Relaxed structures from a DFT study of the reaction BCl3 → BCl2* + Cl* (dissociative adsorption) on bare Al(111)

They can include metastable forms and reference structures, such as a clean host or a free molecule. Learned potentials proposed many of the starting structures, and made any amorphous part.

A molecule (BCl3), relaxed in r2SCAN+rVV10:
4
BCl3
B 0 0 0
Cl -1.652 -0.541 -0.047
Cl 0.906 -0.099 1.482
Cl 0.747 0.64 -1.435

A slab (Al64BCl3), relaxed in r2SCAN+rVV10 with the first 32 atoms held:
68
Lattice="11.281 0 0 -5.6405 9.7696 0 0 0 25" pbc="T T F"
Al 0 1.628 6
Al 2.82 1.628 6
Al 5.641 1.628 6
Al 8.461 1.628 6
Al -1.41 4.071 6
Al 1.41 4.071 6
Al 4.23 4.071 6
Al 7.051 4.071 6
Al -2.82 6.513 6
Al 0 6.513 6
Al 2.82 6.513 6
Al 5.641 6.513 6
Al -4.23 8.956 6
Al -1.41 8.956 6
Al 1.41 8.956 6
Al 4.23 8.956 6
Al 1.41 0.814 8.303
Al 4.23 0.814 8.303
Al 7.051 0.814 8.303
Al 9.871 0.814 8.303
Al 0 3.257 8.303
Al 2.82 3.257 8.303
Al 5.64 3.257 8.303
Al 8.461 3.257 8.303
Al -1.41 5.699 8.303
Al 1.41 5.699 8.303
Al 4.23 5.699 8.303
Al 7.051 5.699 8.303
Al -2.82 8.141 8.303
Al 0 8.141 8.303
Al 2.82 8.141 8.303
Al 5.641 8.141 8.303
Al 2.82 0.016 10.603
Al 7.054 2.438 10.558
Al 9.868 2.438 10.558
Al 1.431 2.455 10.636
Al 4.209 2.455 10.636
Al -2.82 4.893 10.566
Al 0.012 4.88 10.575
Al 2.82 4.868 10.59
Al 5.629 4.88 10.575
Al -4.224 7.323 10.587
Al -1.416 7.323 10.587
Al 1.406 7.325 10.581
Al 4.235 7.325 10.581
Al -5.635 9.763 10.567
Al -0.006 9.763 10.567
Al 2.82 9.762 10.575
Al -0.039 1.595 12.833
Al 5.68 1.595 12.833
Al -1.44 4.066 12.842
Al 7.08 4.067 12.842
Al 8.461 1.618 12.883
Al -2.82 6.519 12.893
Al -0.007 6.521 12.886
Al 2.82 6.505 12.878
Al 5.648 6.521 12.886
Al -4.238 8.949 12.897
Al -1.402 8.949 12.897
Al 1.416 8.941 12.887
Al 4.224 8.941 12.886
Al 1.358 4.097 12.999
Al 4.282 4.097 12.998
Al 2.82 1.613 13.062
B 2.821 2.402 15.146
Cl 1.312 3.584 15.434
Cl 4.331 3.583 15.435
Cl 2.821 1.086 16.378

A slab (Al64BCl3), relaxed in r2SCAN+rVV10 with the first 32 atoms held:
68
Lattice="11.281 0 0 -5.6405 9.7696 0 0 0 25" pbc="T T F"
Al 0 1.628 6
Al 2.82 1.628 6
Al 5.641 1.628 6
Al 8.461 1.628 6
Al -1.41 4.071 6
Al 1.41 4.071 6
Al 4.23 4.071 6
Al 7.051 4.071 6
Al -2.82 6.513 6
Al 0 6.513 6
Al 2.82 6.513 6
Al 5.641 6.513 6
Al -4.23 8.956 6
Al -1.41 8.956 6
Al 1.41 8.956 6
Al 4.23 8.956 6
Al 1.41 0.814 8.303
Al 4.23 0.814 8.303
Al 7.051 0.814 8.303
Al 9.871 0.814 8.303
Al 0 3.257 8.303
Al 2.82 3.257 8.303
Al 5.64 3.257 8.303
Al 8.461 3.257 8.303
Al -1.41 5.699 8.303
Al 1.41 5.699 8.303
Al 4.23 5.699 8.303
Al 7.051 5.699 8.303
Al -2.82 8.141 8.303
Al 0 8.141 8.303
Al 2.82 8.141 8.303
Al 5.641 8.141 8.303
Al 2.794 0.002 10.633
Al 5.644 0.001 10.557
Al 8.461 0.002 10.581
Al 1.424 2.438 10.592
Al 4.226 2.431 10.594
Al 7.054 2.447 10.58
Al 9.865 2.444 10.566
Al -0.003 4.888 10.572
Al 2.825 4.885 10.567
Al 5.649 4.884 10.588
Al 8.457 4.883 10.576
Al -4.23 7.34 10.588
Al -1.407 7.323 10.568
Al 1.415 7.325 10.58
Al 4.232 7.324 10.581
Al -5.625 9.758 10.575
Al -0.04 1.643 12.826
Al -1.374 8.933 12.833
Al 5.666 1.624 12.876
Al 8.456 1.629 12.895
Al -1.418 4.083 12.877
Al 1.406 4.1 12.869
Al 4.234 4.084 12.884
Al 7.054 4.07 12.896
Al -2.808 6.498 12.871
Al 0.009 6.511 12.896
Al 2.823 6.517 12.89
Al 5.641 6.513 12.897
Al 1.424 8.954 12.885
Al 4.227 8.952 12.873
Al 2.828 1.644 13.002
Al -4.24 8.931 13.071
B 2.524 1.318 15.176
Cl -3.997 9.307 15.43
Cl 1.366 2.563 15.873
Cl 4.122 1.257 16.054

A slab (Al64BCl3), relaxed in r2SCAN+rVV10 with the first 32 atoms held:
68
Lattice="11.281 0 0 -5.6405 9.7696 0 0 0 25" pbc="T T F"
Al 0 1.628 6
Al 2.82 1.628 6
Al 5.641 1.628 6
Al 8.461 1.628 6
Al -1.41 4.071 6
Al 1.41 4.071 6
Al 4.23 4.071 6
Al 7.051 4.071 6
Al -2.82 6.513 6
Al 0 6.513 6
Al 2.82 6.513 6
Al 5.641 6.513 6
Al -4.23 8.956 6
Al -1.41 8.956 6
Al 1.41 8.956 6
Al 4.23 8.956 6
Al 1.41 0.814 8.303
Al 4.23 0.814 8.303
Al 7.051 0.814 8.303
Al 9.871 0.814 8.303
Al 0 3.257 8.303
Al 2.82 3.257 8.303
Al 5.64 3.257 8.303
Al 8.461 3.257 8.303
Al -1.41 5.699 8.303
Al 1.41 5.699 8.303
Al 4.23 5.699 8.303
Al 7.051 5.699 8.303
Al -2.82 8.141 8.303
Al 0 8.141 8.303
Al 2.82 8.141 8.303
Al 5.641 8.141 8.303
Al 2.822 -0.001 10.566
Al 5.645 0.001 10.58
Al 8.462 0.002 10.589
Al 11.276 0.001 10.579
Al -1.411 2.443 10.591
Al 1.407 2.446 10.578
Al 4.234 2.446 10.577
Al 7.053 2.444 10.59
Al -2.82 4.884 10.591
Al -0.001 4.884 10.589
Al 2.82 4.886 10.587
Al 5.643 4.885 10.589
Al -1.409 7.323 10.581
Al 1.413 7.326 10.588
Al 4.229 7.327 10.589
Al 7.05 7.322 10.581
Al 0.001 1.628 12.904
Al 2.821 1.629 12.873
Al 5.641 1.628 12.901
Al 8.46 1.63 12.91
Al -1.41 4.073 12.911
Al 1.411 4.071 12.905
Al 4.231 4.071 12.905
Al 7.05 4.074 12.909
Al -2.821 6.517 12.905
Al -0.001 6.516 12.907
Al 2.82 6.515 12.912
Al 5.639 6.515 12.905
Al -4.23 8.957 12.876
Al -1.41 8.96 12.875
Al 1.413 8.956 12.906
Al 4.231 8.956 12.904
Cl 2.864 1.702 16.625
Cl -1.318 8.83 16.649
Cl -4.333 8.889 16.638
B -2.809 9.73 16.631

A slab (Al64BCl3), relaxed in r2SCAN+rVV10 with the first 32 atoms held:
68
Lattice="11.281 0 0 -5.6405 9.7696 0 0 0 25" pbc="T T F"
Al 0 1.628 6
Al 2.82 1.628 6
Al 5.64 1.628 6
Al 8.461 1.628 6
Al -1.41 4.071 6
Al 1.41 4.071 6
Al 4.23 4.071 6
Al 7.051 4.071 6
Al -2.82 6.513 6
Al 0 6.513 6
Al 2.82 6.513 6
Al 5.64 6.513 6
Al -4.23 8.956 6
Al -1.41 8.956 6
Al 1.41 8.956 6
Al 4.23 8.956 6
Al 1.41 0.814 8.303
Al 4.23 0.814 8.303
Al 7.051 0.814 8.303
Al 9.871 0.814 8.303
Al 0 3.257 8.303
Al 2.82 3.257 8.303
Al 5.64 3.257 8.303
Al 8.461 3.257 8.303
Al -1.41 5.699 8.303
Al 1.41 5.699 8.303
Al 4.23 5.699 8.303
Al 7.051 5.699 8.303
Al -2.82 8.141 8.303
Al 0 8.141 8.303
Al 2.82 8.141 8.303
Al 5.64 8.141 8.303
Al -0.001 0.004 10.568
Al 2.816 0.014 10.592
Al 5.642 0.02 10.575
Al 8.463 0.003 10.579
Al 1.422 2.445 10.595
Al 4.241 2.418 10.634
Al 7.038 2.436 10.589
Al -1.413 2.45 10.589
Al -2.817 4.883 10.577
Al -0.005 4.885 10.582
Al 2.817 4.888 10.558
Al 5.643 4.89 10.567
Al -1.408 7.321 10.567
Al 1.408 7.326 10.581
Al 4.23 7.332 10.578
Al 7.05 7.325 10.574
Al 4.232 4.117 12.833
Al -1.403 8.914 12.824
Al -0.014 1.626 12.886
Al 8.458 1.626 12.895
Al -1.413 4.072 12.895
Al 1.399 4.098 12.877
Al 7.055 4.086 12.87
Al -2.825 6.499 12.88
Al 0.002 6.509 12.896
Al 2.817 6.528 12.885
Al 5.642 6.523 12.894
Al -4.25 8.938 12.874
Al 1.415 8.953 12.872
Al 4.228 8.957 12.887
Al 2.8 1.631 12.999
Al 5.662 1.631 13.076
B 3.22 1.549 15.175
Cl 5.209 1.643 15.429
Cl -2.953 9.714 15.89
Cl 2.503 2.992 16.035

A slab (Al64BCl3), relaxed in r2SCAN+rVV10 with the first 32 atoms held:
68
Lattice="11.281 0 0 -5.6405 9.7696 0 0 0 25" pbc="T T F"
Al 0 1.628 6
Al 2.82 1.628 6
Al 5.641 1.628 6
Al 8.461 1.628 6
Al -1.41 4.071 6
Al 1.41 4.071 6
Al 4.23 4.071 6
Al 7.051 4.071 6
Al -2.82 6.513 6
Al 0 6.513 6
Al 2.82 6.513 6
Al 5.641 6.513 6
Al -4.23 8.956 6
Al -1.41 8.956 6
Al 1.41 8.956 6
Al 4.23 8.956 6
Al 1.41 0.814 8.303
Al 4.23 0.814 8.303
Al 7.051 0.814 8.303
Al 9.871 0.814 8.303
Al 0 3.257 8.303
Al 2.82 3.257 8.303
Al 5.64 3.257 8.303
Al 8.461 3.257 8.303
Al -1.41 5.699 8.303
Al 1.41 5.699 8.303
Al 4.23 5.699 8.303
Al 7.051 5.699 8.303
Al -2.82 8.141 8.303
Al 0 8.141 8.303
Al 2.82 8.141 8.303
Al 5.641 8.141 8.303
Al 8.464 0 10.565
Al -1.411 2.443 10.565
Al 4.234 2.444 10.619
Al 7.06 2.444 10.553
Al 1.428 2.464 10.601
Al -2.821 4.891 10.572
Al 0.009 4.88 10.562
Al 2.816 4.858 10.619
Al 5.638 4.886 10.58
Al -1.412 7.322 10.563
Al 1.409 7.323 10.566
Al 4.233 7.319 10.556
Al -4.229 7.354 10.596
Al -5.609 9.752 10.585
Al -2.852 9.755 10.606
Al 0.003 9.763 10.552
Al -0.019 1.63 12.823
Al 5.695 1.603 12.836
Al 2.814 6.529 12.85
Al -1.39 8.943 12.849
Al 4.219 8.951 12.845
Al 2.82 1.592 12.9
Al 8.466 1.629 12.872
Al -1.438 4.071 12.862
Al 7.064 4.067 12.874
Al -2.813 6.51 12.853
Al -0.009 6.536 12.863
Al 5.638 6.528 12.855
Al 1.416 8.949 12.87
Al 1.325 4.121 12.983
Al 4.278 4.112 12.958
Al -4.244 8.941 13.232
B 3.293 2.976 14.586
Cl 1.77 3.823 15.365
Cl -4.217 9.012 15.416
Cl 4.348 2.29 15.873

A slab (Al64BCl3), relaxed in r2SCAN+rVV10 with the first 32 atoms held:
68
Lattice="11.281 0 0 -5.6405 9.7696 0 0 0 25" pbc="T T F"
Al 0 1.628 6
Al 2.82 1.628 6
Al 5.641 1.628 6
Al 8.461 1.628 6
Al -1.41 4.071 6
Al 1.41 4.071 6
Al 4.23 4.071 6
Al 7.051 4.071 6
Al -2.82 6.513 6
Al 0 6.513 6
Al 2.82 6.513 6
Al 5.641 6.513 6
Al -4.23 8.956 6
Al -1.41 8.956 6
Al 1.41 8.956 6
Al 4.23 8.956 6
Al 1.41 0.814 8.303
Al 4.23 0.814 8.303
Al 7.051 0.814 8.303
Al 9.871 0.814 8.303
Al 0 3.257 8.303
Al 2.82 3.257 8.303
Al 5.64 3.257 8.303
Al 8.461 3.257 8.303
Al -1.41 5.699 8.303
Al 1.41 5.699 8.303
Al 4.23 5.699 8.303
Al 7.051 5.699 8.303
Al -2.82 8.141 8.303
Al 0 8.141 8.303
Al 2.82 8.141 8.303
Al 5.641 8.141 8.303
Al 0.026 0.01 10.619
Al 2.793 0.004 10.603
Al 5.641 0.035 10.584
Al 8.467 0.006 10.555
Al -1.409 2.44 10.579
Al 1.407 2.445 10.618
Al 4.259 2.421 10.608
Al 7.027 2.43 10.595
Al -0.006 4.893 10.552
Al 2.825 4.891 10.551
Al 5.646 4.886 10.563
Al 8.456 4.883 10.571
Al -4.231 7.336 10.561
Al -1.411 7.327 10.566
Al 1.408 7.33 10.566
Al 4.235 7.329 10.567
Al 1.406 4.134 12.831
Al -1.404 8.941 12.824
Al 1.419 8.949 12.845
Al 2.85 1.65 12.906
Al 8.449 1.618 12.853
Al -1.416 4.087 12.872
Al 4.229 4.096 12.85
Al 7.046 4.078 12.851
Al -2.807 6.49 12.864
Al -0.004 6.519 12.874
Al 2.823 6.526 12.873
Al 5.625 6.495 12.864
Al 4.224 8.946 12.852
Al -0.06 1.657 12.961
Al -4.23 8.859 12.98
Al 5.659 1.623 13.233
B 1.411 1.366 14.592
Cl 5.596 1.63 15.418
Cl -4.199 9.39 15.362
Cl 1.467 2.616 15.884

A slab (Al64BCl3), relaxed in r2SCAN+rVV10 with the first 32 atoms held:
68
Lattice="11.281 0 0 -5.6405 9.7696 0 0 0 25" pbc="T T F"
Al 0 1.628 6
Al 2.82 1.628 6
Al 5.641 1.628 6
Al 8.461 1.628 6
Al -1.41 4.071 6
Al 1.41 4.071 6
Al 4.23 4.071 6
Al 7.051 4.071 6
Al -2.82 6.513 6
Al 0 6.513 6
Al 2.82 6.513 6
Al 5.641 6.513 6
Al -4.23 8.956 6
Al -1.41 8.956 6
Al 1.41 8.956 6
Al 4.23 8.956 6
Al 1.41 0.814 8.303
Al 4.23 0.814 8.303
Al 7.051 0.814 8.303
Al 9.871 0.814 8.303
Al 0 3.257 8.303
Al 2.82 3.257 8.303
Al 5.64 3.257 8.303
Al 8.461 3.257 8.303
Al -1.41 5.699 8.303
Al 1.41 5.699 8.303
Al 4.23 5.699 8.303
Al 7.051 5.699 8.303
Al -2.82 8.141 8.303
Al 0 8.141 8.303
Al 2.82 8.141 8.303
Al 5.641 8.141 8.303
Al -1.418 7.327 10.538
Al 0.024 0.017 10.631
Al 2.811 0.005 10.628
Al -1.393 2.433 10.576
Al 1.406 2.432 10.628
Al 4.231 2.44 10.565
Al 7.067 2.441 10.576
Al 0.016 4.872 10.563
Al 2.804 4.893 10.638
Al 5.649 4.88 10.566
Al 8.462 4.878 10.578
Al 1.433 7.314 10.566
Al 4.228 7.316 10.577
Al 7.041 7.334 10.588
Al 0.014 9.766 10.556
Al 2.829 9.763 10.581
Al 4.296 4.049 12.826
Al -0.058 6.542 12.773
Al -1.38 8.947 12.832
Al 5.668 1.608 12.873
Al 8.442 1.617 12.881
Al -1.413 4.1 12.869
Al 7.071 4.06 12.885
Al -2.838 6.507 12.871
Al 5.622 6.489 12.89
Al 1.417 8.936 12.877
Al 4.21 8.931 12.877
Al -0.078 1.681 13.006
Al 2.869 1.676 12.955
Al 1.408 4.096 12.974
Al 2.822 6.506 13.015
Al -4.249 8.905 12.97
B 1.891 0.552 14.614
Cl 2.047 5.321 15.029
Cl 0.378 1.424 15.399
Cl -2.659 9.707 15.915

A slab (Al64BCl3), relaxed in r2SCAN+rVV10 with the first 32 atoms held:
68
Lattice="11.281 0 0 -5.6405 9.7696 0 0 0 25" pbc="T T F"
Al 0 1.628 6
Al 2.82 1.628 6
Al 5.64 1.628 6
Al 8.461 1.628 6
Al -1.41 4.071 6
Al 1.41 4.071 6
Al 4.23 4.071 6
Al 7.051 4.071 6
Al -2.82 6.513 6
Al 0 6.513 6
Al 2.82 6.513 6
Al 5.64 6.513 6
Al -4.23 8.956 6
Al -1.41 8.956 6
Al 1.41 8.956 6
Al 4.23 8.956 6
Al 1.41 0.814 8.303
Al 4.23 0.814 8.303
Al 7.051 0.814 8.303
Al 9.871 0.814 8.303
Al 0 3.257 8.303
Al 2.82 3.257 8.303
Al 5.64 3.257 8.303
Al 8.461 3.257 8.303
Al -1.41 5.699 8.303
Al 1.41 5.699 8.303
Al 4.23 5.699 8.303
Al 7.051 5.699 8.303
Al -2.82 8.141 8.303
Al 0 8.141 8.303
Al 2.82 8.141 8.303
Al 5.64 8.141 8.303
Al 8.458 0.001 10.565
Al 1.405 2.444 10.617
Al 7.051 2.443 10.564
Al 9.862 2.443 10.552
Al 4.213 2.466 10.602
Al -2.821 4.89 10.571
Al 0.002 4.886 10.579
Al 2.824 4.859 10.619
Al 5.632 4.881 10.562
Al 1.409 7.319 10.555
Al 4.231 7.323 10.566
Al 7.051 7.321 10.563
Al -1.412 7.354 10.595
Al -2.789 9.755 10.601
Al -0.031 9.751 10.584
Al 5.636 9.762 10.551
Al -0.053 1.603 12.833
Al 5.66 1.631 12.822
Al 2.826 6.529 12.849
Al -4.248 8.943 12.845
Al 1.422 8.951 12.844
Al 2.823 1.591 12.899
Al 8.455 1.629 12.87
Al -1.423 4.067 12.869
Al 7.077 4.071 12.861
Al -2.828 6.509 12.853
Al 0.003 6.527 12.852
Al 5.647 6.535 12.863
Al 4.225 8.949 12.869
Al 1.363 4.114 12.955
Al 4.313 4.121 12.981
Al -1.399 8.941 13.217
B 2.346 2.975 14.581
Cl 3.871 3.821 15.361
Cl -1.37 9.016 15.402
Cl 1.281 2.292 15.861
